compound  symmetry  case  functional  remark  result
Na3SmBr6  R-3  zirconium-for-samarium substitution (Zr_Sm)  HSE06  4f levels left out  transition level ε(+1/0) measured from the VBM 3.28 eV; transition level ε(+1/0) measured down from the CBM 2.31 eV; transition level ε(0/−1) measured from the VBM 4.86 eV; transition level ε(0/−1) measured down from the CBM 0.73 eV
M-type LuTaO4  -  oxygen vacancy (V_O), on the 8f position with (x, y, z) = (0.25, 0.47, 0.22)  DD-RSH-CAM  -  transition level ε(+2/+1) measured from the VBM 4.29 eV; transition level ε(+2/+1) measured down from the CBM 2.64 eV; transition level ε(+1/0) measured from the VBM 4.61 eV; transition level ε(+1/0) measured down from the CBM 2.33 eV; transition level ε(0/−1) measured from the VBM 5.93 eV; transition level ε(0/−1) measured down from the CBM 1.01 eV
YMo2SbO9  C2/c  chromium-for-molybdenum substitution (Cr_Mo), on the 8f position with (x, y, z) = (0.25, 0.19, 0.7)  HSE06  -  transition level ε(0/−1) measured from the VBM 2.69 eV; transition level ε(0/−1) measured down from the CBM 1.54 eV; transition level ε(−1/−2) measured from the VBM 3.26 eV; transition level ε(−1/−2) measured down from the CBM 0.97 eV
4H-SiC  P63mc  Mg on Si's site next to a vacancy of Si  HSE06  Mg_Si–v_Si(-1) can rearrange into a lower defect; the host may rearrange around Mg_Si–v_Si(-1); Mg_Si–v_Si(-2) can rearrange into a lower defect; Mg_Si–v_Si can rearrange into a lower defect  transition level ε(−1/−2) measured from the VBM 1.71 eV; transition level ε(−1/−2) measured down from the CBM 1.43 eV
ZrOTe  P4/nmm  aluminum-for-zirconium substitution (Al_Zr)  r²SCAN+rVV10 with HSE06 band edges  -  transition level ε(+1/−1) measured from the VBM 0.29 eV; transition level ε(+1/−1) measured down from the CBM 1.00 eV
LiBaAs  P-6m2  lithium self-interstitial (Li_i)  r²SCAN+rVV10 with HSE06 band edges  further charges may be stable  transition level ε(+1/0) measured from the VBM 0.91 eV; transition level ε(+1/0) measured down from the CBM 0.32 eV
CuAlSeS  I2_12_12_1  magnesium-for-aluminum substitution (Mg_Al)  r²SCAN with HSE06 band edges  -  transition level ε(0/−1) measured from the VBM 0.15 eV; transition level ε(0/−1) measured down from the CBM 2.47 eV
alpha-Al2O3  -  copper–calcium defect pair (Cu_i–Ca_Al)  HSE06  -  transition level ε(+2/+1) measured from the VBM 1.18 eV; transition level ε(+2/+1) measured down from the CBM 6.93 eV; transition level ε(+1/0) measured from the VBM 3.11 eV; transition level ε(+1/0) measured down from the CBM 5.00 eV
Sr6Y2Ga4O15  C2  zirconium-for-yttrium substitution (Zr_Y)  r²SCAN with HSE06 band edges  further charges may be stable  transition level ε(+1/−1) measured from the VBM 4.28 eV; transition level ε(+1/−1) measured down from the CBM 0.95 eV
CaGa2Se4  I422  gallium on the selenium site (Ga_Se)  r²SCAN+rVV10 with HSE06 band edges  further charges may be stable  transition level ε(0/−1) measured from the VBM 1.75 eV; transition level ε(0/−1) measured down from the CBM 0.88 eV
Hf2ZrPt4Sb4  I-42m  Hf vacancy  r²SCAN with HSE06 band edges  -  transition level ε(−3/−4) measured from the VBM 0.70 eV; transition level ε(−3/−4) measured down from the CBM 0.76 eV
In6TeO12  R-3  carbon-for-oxygen substitution (C_O), on the 18f position with (x, y, z) = (0.03, 0.18, 0.88)  HSE06  further charges may be stable  transition level ε(+4/+3) measured from the VBM 2.65 eV; transition level ε(+4/+3) measured down from the CBM 0.22 eV; transition level ε(+3/+2) measured from the VBM 2.75 eV; transition level ε(+3/+2) measured down from the CBM 0.12 eV; transition level ε(+2/+1) measured from the VBM 2.81 eV; transition level ε(+2/+1) measured down from the CBM 0.06 eV